DFT results

PBEsol gives Ta2Te (space group P4/nmm) a logarithmic average frequency of the Eliashberg function α²F(ω) with spin-orbit effects of 12.1 meV, a London magnetic penetration depth of the defect-free crystal with spin-orbit coupling (SOC) of 101 nm, a superconducting coherence length in the clean limit, including spin-orbit coupling of 86 nm, a superconducting gap anisotropy on the Fermi surface including spin-orbit coupling of 31 % and a λ × mean-squared phonon energy with spin-orbit interaction of 127 meV².